First-principles data

1. heavily titanium-doped SnO₂ (P42/mnm) with 3.12% tin-site substitution (8.6×10²⁰ cm⁻³), periodic array of neutral dopants, at the undoped r2SCAN lattice, no spin-orbit coupling: DFT-r2SCAN (remark: the same calculation in HSE06 missed its lab check) calculated doping-induced band gap change between the host-like band edges 0.081 eV
2. Si₃Ge (P-4m2) at a substitutional C doping level of 1.5×10²¹/cm³ (12.5% of Ge positions), ordered alloy, periodic array of neutral dopants, at the undoped r2SCAN lattice, no spin-orbit coupling: TASK on r2SCAN geometries (remark: the same calculation in HSE06 missed its lab check) calculated doping-induced band gap change between the host-like band edges 0.016 eV